Crystal & System & Method & Remark & Result \\
\hline
low-cristobalite SiO$_{2}$(101) carrying 4.9 single (Q³) SiOH groups per 100 Å² & reaction O-H* + B(OiPr)3 → O-B(OiPr)2* + iPrOH (first ligand exchange), 1.63 nm² cell & r2SCAN+rVV10 & - & zero-point correction to the activation barrier (from the adsorbed state) -0.12 eV; zero-point correction to the transition-state energy (relative to the separated reactants) -0.13 eV; zero-point correction to the adsorption energy before reaction -0.01 eV; zero-point correction to the reaction energy (from the separated reactants to the separated products) -0.01 eV \\
β-Si$_{3}$N$_{4}$(0001) with a mixed termination of 6.0 NH$_{2}$ nm⁻² and 6.0 NH nm⁻² & etch step (*N)2(*NH)Hf(NH2) + HF(g) → (*N)2(*NH)HfF + NH3(g) (HF replacing NH2; Hf in place of the reacting Si atom; the site also has a dative bond to *NH), 1.50 nm² cell & r2SCAN+rVV10 & the saddle covers only a later part of the step; the saddle may be that of another motion & zero-point correction to the activation barrier (from the start of the path) -0.04 eV; zero-point correction to the transition-state energy (relative to the separated reactants) 0.14 eV \\
otherwise H-terminated Ge(001)-(2×1) & reaction PH2* + H* → PH* + H2(g) (elimination from an adsorbed fragment; the group's H leaves with the other site's H) at neighbouring atoms of two dimers in one row (Ge-PH2 and Ge-H), 2.56 nm² cell & r2SCAN+rVV10 & - & zero-point correction to the activation barrier -0.13 eV \\
(2×1) Si$_{0.5}$Ge$_{0.5}$(100) with one hydrogen atom chemisorbed on each atom of the surface dimers & etch step Cl2(g) → Cl (on the site's neighbour Ge) + Cl (on the site's own Si), with the surface's Si-Ge parted (the first reaction of Cl2 near the Si-Si back bond of (*Ge)(*GeH)(*Si)SiH), at a site with one Si that starts bonded to H at 1.49, Si at 2.36, Ge at 2.40 and Ge at 2.45 Å, 1.22 nm² cell & r2SCAN+rVV10 & one random arrangement of the alloy & zero-point correction to the activation barrier (from the adsorbed state) -0.01 eV; zero-point correction to the transition-state energy (relative to the separated reactants) 0.00 eV; zero-point correction to the adsorption energy before reaction 0.01 eV; zero-point correction to the reaction energy (from the separated reactants to the product) 0.05 eV \\